Computed values

K4Zn2OS3 in Cm, #8, (10-1) surface plane by r²SCAN → surface energy per unit area 0.3 J m-2
CsLa2CuSe4 in Cmcm, #63 by HSE → net magnetic moment μ 0.0 μB per atom